DFT results

Q: What does r2SCAN meta-GGA give for Y₂Fe₄SnSi₃ in Amm2?
A: The volume is 16.9 Å³/atom.

Experiment gives unstrained GaN (zincblende, F-43m) a band gap of 3.3 eV (0 K).
Q: What does RS-DDH give for β-GaN (-1% biaxial strain in the (110) plane)?
A: The computed smallest direct gap is 3.138 eV.

Q: What does r2SCAN+SOC give for Y₂TeSe in R3m?
A: The density of states within about 0.2 eV of the Fermi level is 0.182 states/eV per atom.

Q: What does r2SCAN meta-GGA give for HfZrMoNi in P4mm?
A: The density is 10.22 g/cm³, the mean distance to the nearest neighbour is 2.811 Å, the lattice constant a is 3.287 Å, the lattice constant c is 6.383 Å and the mean distance from the Ni site to its 8 nearest neighbours is 2.812 Å.

Task: estimate the PET-MAD-S 1.6+D3(BJ) (machine-learned potential) result for CdIn₂GeN₄ in I4̄2m.
Answer: shear modulus (Hill average) 59.83 GPa, Young's modulus (Hill average) 158.4 GPa, elastic constant C11 206.9 GPa, elastic constant C12 125.1 GPa, elastic constant C13 128.9 GPa and elastic constant C33 173.0 GPa

Task: estimate the MACE-MPA-0 (machine-learned potential) result for ScAgTe₂ in R3m.
Answer: formation energy -0.83 eV/atom

Q: What does GGA-PBEsol give for BaYZn₂Ge₂ in P3̄m1?
A: The formation energy is -0.60 eV/atom.

Experimentally, BeO (P63mc) has a = 2.69 Å and a density of 2.9 g/cm³ (discontinuous fibre).
Task: estimate the GGA-PBEsol result for wurtzite BeO in P6₃mc.
Answer: lattice constant a 2.696 Å, lattice constant c 4.378 Å, density 3.014 g/cm³, mean distance to the nearest neighbour 1.646 Å and mean distance from O to its 4 nearest neighbours 1.648 Å

Task: estimate the GGA-PBEsol result for V₂Co₃ in I4/mmm.
Answer: density of states within about 0.2 eV of the Fermi level 0.977 states/eV per atom, spin polarisation near the Fermi level -16.76 %, shear modulus (Hill average) 87.94 GPa, Young's modulus (Hill average) 234.9 GPa, elastic constant C11 418.0 GPa and elastic constant C12 103.9 GPa

Task: estimate the r2SCAN meta-GGA result for Mg₂HgZn₂Te₅ in R3m (+2.25% shear strain between [0001] and [11-20]).
Answer: lowest optical phonon at the zone centre (negative if imaginary) 17.26 cm⁻¹

Q: What does GGA-PBEsol give for Cd₄SSe₃ in Pmn2₁ (at 4.5 GPa) (remark: without LO-TO splitting)?
A: The highest zone-center phonon frequency is 300 cm-1.

Task: estimate the GGA-PBEsol result for In2Al5As4P3 in R3m.
Answer: volume 23.2 Å³/atom

Q: What does GGA-PBEsol give for SiGe4C in P3m1 (at 4.5 GPa)?
A: The density of states within about 0.2 eV of the Fermi level is 0.120 states/eV per atom.

Task: estimate the LAK result for NaLi₂SeCl in I4mm.
Answer: mean electron effective mass 0.47 m_e

Task: estimate the TASK result for TaV₂MoS₆ in R3 (at 5 GPa).
Answer: density of states within about 0.2 eV of the Fermi level 0.692 states/eV per atom

Task: estimate the HSE06 hybrid DFT result for Nb₃W₂Mo in P2/m (+2.25% uniaxial strain along [001]).
Answer: density of states within about 0.2 eV of the Fermi level 0.583 states/eV per atom, energy relative to the unstrained cell 5.032 meV/atom and uniaxial stress, positive in tension 4.085 GPa

Task: estimate the r2SCAN meta-GGA result for Mg₅Y₃ in I4/mmm (on the lattice of Mg5Sc3).
Answer: resistivity from phonons at 300 K (in the basal plane) 46.66 μΩ cm, resistivity from phonons at 300 K (along c) 36.19 μΩ cm, electron-phonon coupling constant λ 0.313 and electrons' mean free path at 300 K 5.222 nm

When NbSe2 (P63/mmc) is measured, a = 3.44 Å and the density is 6.3 g/cm³ (hexagonal, 298 K).
Task: estimate the r2SCAN+D3(BJ) result for 2H-NbSe₂ in P6₃/mmc.
Answer: lattice constant a 3.459 Å, lattice constant c 12.91 Å, density 6.228 g/cm³, mean distance to the nearest neighbour 2.598 Å, shortest distance from Se to its first shell of neighbours 2.598 Å and longest distance from Se to its first shell of neighbours 2.598 Å

Q: What does GGA-PBEsol give for Zn₃In₂O₆ in R3m (remark: without LO-TO splitting)?
A: The highest zone-center phonon frequency is 700 cm-1.

Task: estimate the r2SCAN+rVV10 result for GeSi₁₀C in P3m1 (+1.5% biaxial strain in the (11-20) plane, other dimensions held).
Answer: energy relative to the unstrained cell 6.334 meV/atom and mean in-plane stress, positive in tension 3.571 GPa

Task: estimate the HSE06 hybrid DFT result for AgCuAl₂ in Cm.
Answer: density of states within about 0.2 eV of the Fermi level 0.282 states/eV per atom and mean Fermi velocity 10.12 10⁵ m/s

Task: estimate the HSE06 hybrid DFT result for Hf₂GaN in P6₃/mmc.
Answer: density of states within about 0.2 eV of the Fermi level 0.265 states/eV per atom, shear modulus (Hill average) 116.2 GPa, Young's modulus (Hill average) 284.3 GPa, elastic constant C11 326.4 GPa, elastic constant C12 86.97 GPa and elastic constant C13 106.3 GPa

Task: estimate the r2SCAN meta-GGA result for Rh₃Zn in P4/mmm (on the lattice of Cu3Zn).
Answer: mean distance to the nearest neighbour 2.531 Å and mean distance from the Rh site to its 12 nearest neighbours 2.574 Å

Task: estimate the DFT-LDA result for KNaZn₂As₂ in P3̄m1.
Answer: formation energy -0.43 eV/atom